Computed values

harmonic transition-state theory on optB88-vdW//rev-vdW-DF2 predicts that the reaction SiH2Cl2* → SiHCl2* + H* on Si-terminated CoSi2(111) precovered with 2.7 Me-amd per nm² (1.49 nm² cell, Me-amd: N,N'-dimethylacetamidinate) (remark: the same calculation in rev-vdW-DF2 missed its lab check on clean surfaces' barriers; the layer has a lower arrangement that the search missed; any barrier to entering the layer is left out) has a log10 of the unblocked reaction probability per gas-surface encounter at 300 °C (no blocking by the layer) of 0.0.

harmonic transition-state theory on r2SCAN+rVV10//rev-vdW-DF2 gives the reaction HI* → H* + I* on Ru(0001) precovered with 1.3 cod per nm² (1.59 nm² cell, cod: 1,5-cyclooctadiene) (remark: the same calculation in rev-vdW-DF2 missed its lab check on clean surfaces' barriers; any barrier to entering the layer is left out; the saddle is mainly another motion than the bond's breaking) a log10 of the unblocked reaction probability per gas-surface encounter at 300 °C (no blocking by the layer) of 0.0.

harmonic transition-state theory on RPBE//rev-vdW-DF2 predicts that the surface reaction SiH2Cl2* → SiH2Cl* + Cl* on silicon-terminated NiSi2(111) precovered with 7.8 CO/nm² (periodic surface cell of 1.15 square nanometres) (remark: the layer has a lower arrangement that the search missed; counts from the reactant's rearranged layer; the top may be too high, as its layer is in a higher form than the reactant's; the layer is metastable) has a log10 of the unblocked reaction probability per gas-surface encounter at 300 °C (no blocking by the layer) of -13.1.

harmonic transition-state theory on r2SCAN+rVV10//rev-vdW-DF2 gives the reaction Ni(iPr-amd)2* → Ni(iPr-amd)* + iPr-amd* on Al/Ni-terminated NiAl(110) precovered with 3.0 C2H5 per nm² (1.64 nm² cell, iPr-amd: N,N'-diisopropylacetamidinate) (remark: the same calculation in rev-vdW-DF2 missed its lab check on clean surfaces' barriers; the surface itself rearranges; any barrier to entering the layer is left out; DFT didn't follow the whole path; may be too fast, as any rise to the separated fragments isn't counted) a log10 of the unblocked reaction probability per gas-surface encounter at 300 °C (no blocking by the layer) of -4.6.

harmonic transition-state theory on RPBE//rev-vdW-DF2 gives the elementary step Rh(CH2CHCH2)(CO)2* → Rh(CH2CHCH)(CO)2* + H* on CO-covered Rh(111) with 7.9 preadsorbed CO per nm² (periodic surface cell of 1.01 square nanometres) (remark: the barrier may be too high, as the path starts above the reactants' lowest state; the layer rearranges into a higher form than its reference, and a lower one may exist; may be too fast, as any rise to the separated fragments isn't counted) a log10 of the unblocked reaction probability per gas-surface encounter at 300 °C (no blocking by the layer) of -23.3.

harmonic transition-state theory on r2SCAN+rVV10//rev-vdW-DF2 predicts that the elementary step MoCl5* → MoCl4* + Cl* on CO-covered Mo(321) with 7.2 preadsorbed CO per nm² (periodic surface cell of 1.11 square nanometres) (remark: the same calculation in rev-vdW-DF2 missed its lab check on clean surfaces' barriers; the layer rearranges into a higher form than its reference, and a lower one may exist; any barrier to entering the layer is left out; may be too fast, as any rise to the separated fragments isn't counted) has a log10 of the unblocked reaction probability per gas-surface encounter at 300 °C (no blocking by the layer) of 0.0.

harmonic transition-state theory on optB88-vdW//rev-vdW-DF2 predicts that H loss from SiH3CH3* to form SiH2CH3* and H* on the Si-terminated (112) facet of tetragonal-phase WSi2 already carrying 14.5 Si adatoms per nm² (periodic surface cell of 1.24 square nanometres) (remark: the same calculation in rev-vdW-DF2 missed its lab check on clean surfaces' barriers; the surface itself rearranges; the layer rearranges into a lower form than its reference; the search may have missed a lower arrangement of the layer) has a log10 γ at 300 °C, γ = reaction probability per gas-surface collision of -1.3.

harmonic transition-state theory on rev-vdW-DF2 gives the reaction Ru(acac)2(CO)2* → Ru(CH3C(O)CC(CH3)O)(acac)(CO)2* + H* on Al-terminated RuAl(100) precovered with 2.5 CH3 per nm² (1.61 nm² cell, acac: acetylacetonate) (remark: this method missed its lab check on clean surfaces' barriers; the barrier may be far too high, as the path may not begin at the reactant's lowest pose; any barrier to entering the layer is left out; may be too fast, as any rise to the separated fragments isn't counted) a log10 of the unblocked reaction probability per gas-surface encounter at 300 °C (no blocking by the layer) of 0.0.

harmonic transition-state theory on RPBE//rev-vdW-DF2 predicts that the reaction Ni(EtCp)2* → Ni(EtCp)* + (EtCp)* on Ni/Si-terminated NiSi(111) precovered with 2.6 N(CH3)2 per nm² (periodic surface cell of 1.54 square nanometres) (remark: a lower path may have been missed; any barrier to entering the layer is left out; only an estimate, as no saddle converged; may be too fast, as any rise to the separated fragments isn't counted) has a log10 of the unblocked reaction probability per gas-surface encounter at 300 °C (no blocking by the layer) of -26.4.

harmonic transition-state theory on r2SCAN+rVV10//rev-vdW-DF2 predicts that the reaction Cu(P(CH3)3)(acac)* → Cu(acac)* + P(CH3)3* on Al-terminated θ-CuAl2(001) precovered with 5.5 C2H5 per nm² (1.83 nm² cell, acac: acetylacetonate) (remark: the same calculation in rev-vdW-DF2 missed its lab check on clean surfaces' barriers; the surface itself rearranges; the layer rearranges into a higher form than its reference, and a lower one may exist; a lower path, on which other bonds change too, may exist; any barrier to entering the layer is left out; may be too fast, as any rise to the separated fragments isn't counted) has a log10 of the unblocked reaction probability per gas-surface encounter at 300 °C (no blocking by the layer) of -3.7.

harmonic transition-state theory on rev-vdW-DF2 gives decomposition of Al(CH3)2Cl* to Al(CH3)2* + Cl* on Al/Sc-terminated Al3Sc(111) preloaded with 3.0 (Cp)/nm² (periodic surface cell of 2.03 square nanometres) (remark: this method missed its lab check on clean surfaces' barriers; the saddle has no imaginary mode on a rigid slab; the surface itself rearranges; may include a further rebuilding of the surface; may be too fast, as any rise to the separated fragments isn't counted) a log10 of the unblocked reaction probability per gas-surface encounter at 300 °C (no blocking by the layer) of -1.7.

harmonic transition-state theory on optB88-vdW//rev-vdW-DF2 gives the reaction SiH3N(CH3)2* → SiH2N(CH3)2* + H* on Si-terminated IrSi(011) (axes b < a < c) precovered with 5.1 F per nm² (1.57 nm² cell) (remark: the same calculation in rev-vdW-DF2 missed its lab check on clean surfaces' barriers; any barrier to entering the layer is left out; only an estimate, as no saddle converged; may be too fast, as any rise to the separated fragments isn't counted) a log10 of the unblocked reaction probability per gas-surface encounter at 300 °C (no blocking by the layer) of 0.0.